{"formula": "Cl-doped (11-22)[1-100] symmetric tilt GB in hcp Ru", "case": "one solute atom per 0.95 nm²", "xc": "DFT-PBEsol", "remark": "only its sign in r2SCAN was checked against measurements", "free-surface minus interface segregation energy per solute atom (Rice-Wang, negative = embrittling), with the solute at its as-cleaved surface site [eV]": -4.53}
{"formula": "wurtzite GaN alloyed with In at 33.3% of the cation sites", "case": "(0001) film at +3% biaxial strain, one quasi-random Ga32In16N48 cell", "xc": "HSE06 on r2SCAN+rVV10 geometries", "remark": "this method missed its lab check", "calculated VBM–CBM gap (counting any defect levels) [eV]": 1.86}
{"formula": "gaseous WI5⁻", "case": "triplet, anion of: tungsten pentaiodide", "xc": "ωB97M-V//ωB97X-D3(BJ)", "remark": "the singlet is spin-contaminated, so the true gap is probably about twice this", "S–T gap E_singlet − E_triplet (without ZPVE) [eV]": 0.34}
{"formula": "non-polar orthorhombic (Pbcn) Hf0.5Zr0.5O2 with Lu on 6.25% of the cation sites and Ta on 6.25% of the cation sites", "case": "stress-free, one quasi-random Hf14Zr14Lu2Ta2O64 cell", "xc": "r2SCAN+rVV10", "remark": "not checked against measurements", "shortest axis of the pseudocubic unit cell [Å]": 4.946, "intermediate pseudo-cubic cell parameter [Å]": 5.209, "pseudocubic long-axis length [Å]": 5.706}
{"formula": "the transition state of the gas-phase protolysis SiBr4 + HI → SiBr3I + HBr", "case": "singlet path", "xc": "ωB97X-D3(BJ)", "imaginary frequency magnitude [cm-1]": 641, "bond length d_Br–I of the additional bond between the two reacting species [Å]": 3.28, "Mayer bond order of the additional Br–I bond between the two reactants": 0.14, "net Hirshfeld charge on the first reactant moiety [e]": -0.25}
{"formula": "zinc-blende GeSi", "sg": "F-43m", "case": "rhodium atom occupying a germanium lattice site", "xc": "DFT (r2SCAN)", "number of unpaired electrons in the +1 charge state": 0.0, "number of unpaired electrons in the 0 charge state": 1, "number of unpaired electrons in the -1 charge state": 0.0, "local magnetic moment on the Rh atom in charge state 0, within its PAW sphere [μB]": 0.21}
{"formula": "gas-phase reaction Zr(CH3O)(MeCp)2(CH3) → Zr(cyclo[C(CH2)CHCHCHCH])(MeCp)(CH3) + CH3OH", "xc": "r2SCAN-D4//PBE0-D3(BJ)", "remark": "the same calculation in ωB97M-V missed its lab check on main-group barriers; the saddle lies below the separated products", "ΔH‡_298 (single step) [kJ/mol]": 174.5}
{"formula": "calcium- and titanium-codoped wurtzite GaN, with 25% and 25% of cation sites occupied, respectively", "case": "stress-free, one quasi-random Ga24Ca12Ti12N48 cell", "xc": "DFT (r2SCAN)", "remark": "the same calculation in r2SCAN+rVV10 missed its lab check", "ion-clamped dielectric constant perpendicular to c": 6.07, "high-frequency dielectric constant parallel to the c axis": 6.12}
{"formula": "transition state in the aqueous cleavage of the Si-H bond of Si(SiH3)3-H (a cluster model of silicon) by HF with acetic acid", "case": "3 further explicit waters, etchant at 1 mol/L, its parts already together, direct path with no adduct; at this point: Si-F forms, Si-H breaks and 5 H transfers", "xc": "ωB97M-V/SMD//B3LYP-D4", "Wiberg bond order (WBO) of the silicon–hydrogen bond to the leaving group": 0.40, "net atomic charge of the silicon centre from intrinsic atomic orbitals [e]": 0.38, "IAO atomic charge on the departing H atom [e]": -0.30, "Wiberg index of the developing Si···F bond": 0.37}
{"formula": "3C-SiC (space group F-43m) with 1.56% of the Si atoms replaced by N (7.6×10²⁰ cm⁻³)", "case": "periodic array of neutral dopants, at the undoped r2SCAN lattice, site symmetry 3m, no spin-orbit coupling", "xc": "DFT (r2SCAN)", "remark": "not checked against measurements", "change in VBM energy due to doping, with the host atom cores as reference [eV]": -0.003, "retained spectral weight at the valence band maximum (VBM) [%]": 83, "N contribution to the valence band maximum [%]": 0.9, "minority-spin VBM minus majority-spin VBM [eV]": -0.085, "shift of the conduction band minimum on doping, referenced to the host atomic cores [eV]": 0.058, "fraction of spectral weight preserved at the conduction band edge [%]": 94}
{"formula": "gas-phase reaction Ti(SiMe3)(OMe)3 → Ti(OMe)3 + SiMe3", "xc": "a collision-limit estimate on ωB97M-V//PBE0-D3(BJ)", "remark": "not checked against measurements", "upper limit of log10 k∞ (k∞ in s⁻¹) at 200 °C": -0.3, "upper limit of log10 k∞ (k∞ in s⁻¹) at 300 °C": 3.4, "upper limit of log10 k∞ (k∞ in s⁻¹) at 400 °C": 6.0}
{"formula": "cubic CoSi₂", "sg": "Fm-3m", "case": "freestanding 0.71-nm-thick (100)-oriented thin film, 5 atomic layers, both faces Si-terminated", "xc": "RPBE on rescaled r2SCAN geometries", "remark": "not checked against measurements", "formation energy per atom relative to the bulk compound at 0 K (chemical potential of excess atoms taken from silicon in the diamond structure) [eV per atom]": 0.364, "0 K surface excess energy per nominal area with a diamond-cubic silicon reservoir for off-stoichiometric atoms [J m⁻²]": 1.61}
{"formula": "H-terminated Si(111) (one H per surface Si atom)", "case": "ordered monolayer of the alkene C6H12 (Si-H* + R-CH=CH2 → Si-CH2CH2R*, R = butyl), 3.13 molecules per nm², 2 per cell", "xc": "BEEF-vdW on rev-vdW-DF2 geometries", "remark": "this kind of calculation missed its lab check; such changes were mostly too negative", "surface-dipole contribution to the work function change on coating (vacuum-level step, no band bending) [eV]": -0.60}
{"formula": "(Y, H) co-doped anatase TiO₂ (2 Y_Ti + 2 H_i in 8 f.u.)", "case": "lowest arrangement found, stress-free, space group P1", "xc": "r2SCAN+rVV10", "remark": "not checked against measurements; the anatase cell is partly reconstructed", "O contribution to the valence band maximum": 0.96, "Ti-projected weight of the conduction band edge": 0.96}
{"formula": "single Cd atom on freestanding pristine monolayer 1T-SnS₂", "xc": "rev-vdW-DF2 on r2SCAN+rVV10 geometries", "remark": "the same calculation in r2SCAN+rVV10 missed its lab check", "maximum binding energy over all sites, relative to the free atom (positive = bound) [eV]": 0.92, "saddle-point energy for permeation relative to the free atom [eV]": 1.87}
{"formula": "initially clean diamond(100)-(2×1) with symmetric dimers after adsorption of 11.9 H atoms per nm²", "case": "removal of one surface atom as CH4(g), 1.01 nm² cell", "xc": "HSE06//r2SCAN+rVV10", "remark": "not checked against measurements; an upper bound; r2SCAN+rVV10's magnetism here may be an artefact", "E_rem, lowest value among the sites found, any ligands sourced from the surface [eV]": 9.15}
{"formula": "InGaZnO₄ in a low-density amorphous state at 4.75 g/cm³", "case": "Zn atom (bonded to 4 O; 3.59 Å from the defect) at an O vacancy (charge 0; the missing O was bonded to 3 In and 1 Ga; nearest metals In at 1.6 Å, In at 2.2 Å, In at 2.5 Å, Ga at 2.6 Å and Zn at 3.4 Å)", "xc": "HSE06 on r2SCAN geometries", "remark": "such values missed their lab check; a learned potential made the glass", "⁶⁷Zn NMR quadrupolar coupling parameter C_Q [MHz]": 32.2}
{"formula": "β-Si3N4(0001) with 6.0 OH and 6.0 NH per nm², carrying the product of Ru(dmbd)(CO)3 → Ru(dmbd)(CO)2* + CO", "case": "reaction Ru(dmbd)(CO)2* + H2 → Ru(dmbd)(CO)2(H2) (which leaves the surface), 1.50 nm² cell, gas at 10 Pa", "xc": "transition-state theory on ωB97M-V//r2SCAN+rVV10", "remark": "not checked against measurements; the saddle may be that of another motion; the slab has a lower form", "log10 of the net rate per site in s⁻¹ at 150 °C, ignoring competing reactions": -0.8, "log10 of the net rate per site in s⁻¹ at 250 °C, ignoring competing reactions": 0.3, "log10 of the net rate per site in s⁻¹ at 350 °C, ignoring competing reactions": 1.0, "log10 of the net rate per site in s⁻¹ at 450 °C, ignoring competing reactions": 1.5}
{"formula": "cubic Al₂La", "sg": "Fd-3m", "case": "native aluminum interstitial, in an open site, not as a dumbbell, lowest such form found", "xc": "PBEsol + dilute-defect thermodynamics with r2SCAN vibrations", "remark": "not checked against measurements", "base-10 logarithm of the equilibrium number of defects per lattice site at 400 °C in the stoichiometric compound": -23.3, "log10 of the equilibrium defect concentration per lattice site at 400 °C with 0.2 at.% excess Al": -20.5, "log10 of the equilibrium defect concentration per lattice site at 400 °C with 0.2 at.% excess La": -26.7}
{"formula": "third intermediate in the aqueous cleavage of the Si-N bond of Si(OH)2-NH in the ring Si(OH)2NH(SiH2NH)2 (a cluster model of silicon nitride) by water (helped by H3PO4)", "case": "3 further explicit waters, etchant at 1 mol/L, associative path; at this point: adduct", "xc": "B3LYP-D4/C-PCM", "Si–N(leaving group) distance [Å]": 1.862}
{"formula": "wurtzite GaN with Lu on 41.7% of the cation sites", "case": "stress-free, one quasi-random Ga28Lu20N48 cell", "xc": "DFT (LDA)", "remark": "the same calculation in r2SCAN+rVV10 missed its lab check", "ion-clamped dielectric constant perpendicular to c": 6.34, "high-frequency dielectric constant parallel to the c axis": 6.51}
{"formula": "CHOH* → HCO* + H* on the Sc/Si-terminated ScSi(010) surface (lattice constants c < a < b)", "xc": "optB88-vdW//rev-vdW-DF2", "remark": "the same calculation in rev-vdW-DF2 missed its lab check; the program warned about an electronic state", "barrier height from the adsorbed reactant to the transition state [eV]": 0.61}
{"formula": "wurtzite OZn", "sg": "P6₃mc", "case": "gold atom occupying a zinc lattice site, charge -1, Au relaxed off the site", "xc": "PBEsol (partly with r2SCAN force constants) + T-matrix", "remark": "not checked against measurements; the defect's scattering is probably a little low; a weak resonance can come from the cell's size", "resonance frequency for phonon scattering [THz]": 1.5}
{"formula": "a-In–Ga–Zn–O with cation ratio In:Ga:Zn = 1:2:1", "case": "O atom (bonded to 3 Ga; 3.26 Å from the defect) at an O vacancy (charge 0; the missing O was bonded to 2 Ga and 1 Zn; nearest metals Zn at 1.6 Å, Ga at 1.6 Å, Ga at 1.6 Å, Ga at 3.1 Å and Ga at 3.3 Å)", "xc": "LAK on r2SCAN geometries", "remark": "such values missed their lab check; a learned potential made the glass", "C_Q(¹⁷O) [MHz]": 5.38}
{"formula": "Pca2_1 HfO₂:(La,Gd) with 6.25% La and 6.25% Gd on the cation sublattice and 3.12% charge-compensating V_O on the O sublattice", "case": "stress-free, one quasi-random Hf28La2Gd2O62 cell, uniform polarization reversal with the polar and spacer layers swapping roles", "xc": "DFT (r2SCAN)", "remark": "the same calculation in r2SCAN+rVV10 missed its lab check; includes an atom's hop to another site; real films switch at far lower fields", "forward-switching intrinsic Ec, from the steepest gradient of the energy–polarization path [MV/cm]": 13.6, "intrinsic coercive field from the maximum slope of the switching path, backward [MV/cm]": 8.6}
{"formula": "Ga dangling bond (backed by three As) with added H near the interface of HfO2 on GaAs(110)", "case": "0.9 Å into the GaAs from interface 1, the upper (110) face of GaAs against HfO2", "xc": "TASK", "remark": "one site in one model; a lower structure may be missing; the same calculation in HSE06 missed its lab check", "defect transition level (0/-2) above EV of GaAs [eV]": 1.37}
{"formula": "CuAu-I ordered As₂GaIn", "case": "interstitial hafnium diffusion, an ordered alloy, path: the lowest for long-range travel within one plane, charge +2", "xc": "hybrid DFT (HSE06)", "remark": "a rival form or path lies close; not checked against measurements", "activation volume for migration (positive when the barrier increases with pressure) [Å³]": -8.0, "rate of change of the diffusion barrier with equibiaxial tensile strain in the (001) plane [meV/%]": 56, "(∂Em/∂ε)_min over orientations, uniaxial stress along [100] in the tetragonal setting, tension positive [meV/%]": 14, "max. dE_m/dε over orientations (uniaxial stress ∥ [100], tetragonal cell, tensile ε > 0) [meV/%]": 41}
{"formula": "the reaction 7/6 Al(CH3)3(g) + TiI4(g) → TiAl(s) + 1/6 AlI3(g) + 7/2 CH3I(g)", "xc": "CCSD(T) with measured sublimation enthalpies and rev-vdW-DF2's formation energy of the solid", "change in enthalpy on reaction, ΔH, at 298 K [eV]": 3.00}
{"formula": "amorphous SiO2 with 4.1 OH per nm²", "case": "reaction O-H* + MoF6 → O-MoF5* + HF at a full inhibitor layer of butylphosphonic acid (bound by BuPO3H2 + OH* → PC4H10O3* + H2O; 3.4 per nm²), 1.45 nm² cell, gas at 10 Pa", "xc": "transition-state theory on rev-vdW-DF2//r2SCAN+rVV10", "remark": "not checked against measurements; one patch of a glass that a learned potential made; the slab has a lower form; with estimated vibrations", "log10 of the net rate per site in s⁻¹ at 250 °C, ignoring competing reactions": -21.0, "log10 of the net rate per site in s⁻¹ at 400 °C, ignoring competing reactions": -16.1, "log10 of the net rate per site in s⁻¹ at 550 °C, ignoring competing reactions": -13.0}
{"formula": "SiH(CH₃)₂* fragmentation step giving SiHCH₃* + CH₃* on an Ni(111) slab", "xc": "optB88-vdW//rev-vdW-DF2", "remark": "not checked against measurements", "surface reaction energy ΔE, each adsorbate in its own cell [eV]": 0.11}
{"formula": "rutile O₂Rh", "xc": "RPBE//rev-vdW-DF2", "remark": "not checked against measurements; open d shells are described poorly without a U", "ΔfG at T = 200 °C, harmonic, referenced to Rh(s) + O₂(g) at p(O₂) = 1 bar [eV per atom]": -0.282, "ΔfG at T = 300 °C, harmonic, referenced to Rh(s) + O₂(g) at p(O₂) = 1 bar [eV per atom]": -0.217, "ΔfG at T = 400 °C, harmonic, referenced to Rh(s) + O₂(g) at p(O₂) = 1 bar [eV per atom]": -0.153}
{"formula": "dissociation equilibrium [Pb(C₂H₃N₃)(H₂O)₅]²⁺ ⇄ H⁺ + [Pb(C₂H₂N₃)(H₂O)₄]⁺ + H₂O in aqueous medium", "case": "ligand, in any protonation state: 1,2,4-triazole", "xc": "r2SCAN-D4/SMD//B3LYP-D4 with 12 explicit outer waters", "remark": "the same calculation in ωB97M-V/SMD missed its lab check; the method's mean absolute error on like measurements is 2.6 log units", "negative base-10 logarithm of the acid dissociation constant at 25 °C": 6.5}